5-coordinate surface site on α-AlF3(01-12), ligand transfer F* + SiCl(CH3)3 → Cl* + SiF(CH3)3, which hands Cl to a top Al atom (originally bonded to 5 F), 1.92 nm^2 surface supercell / ωB97M-V//r2SCAN+rVV10 (remark: not checked against measurements) / energy of the most strongly bound state found relative to the separated reactants -1.88 eV